| formula | symmetry | case | method | remark | reduction of the lattice thermal conductivity at 300 K [%] | added thermal resistivity at 300 K [m K/kW] |
|---|---|---|---|---|---|---|
| zinc-blende indium(III) arsenide | F-43m, #216 | Fe_In center, neutral, 5 unpaired electrons, 1e20 defects/cm³ | r2SCAN + T-matrix and Boltzmann transport | this method missed its lab check; leaves out scattering by the defect's spin or reorientation; the host's gap nearly or wholly closes in this functional | 22 | 12 |